Computed values

r2SCAN run on MgLaRh4 (#216) finished: λ_ep = 0.702, mean free path of electrons at 300 K = 2.627 nm
LDA run on MgCd2ZnSe4 (#8) finished: formation enthalpy = -0.71 eV atom⁻¹
TM run on Zr2Co2Ag (#71), +1.5% biaxial strain in the (001) plane, other dimensions held finished: magnetic moment = 0.17 μB per atom
HSE06 run on Be2PbZnTe4 (#156), on the lattice of Be2HgZnTe4 (remark: without LO-TO splitting) finished: maximum zone-center phonon frequency (no LO-TO splitting) = 494 1/cm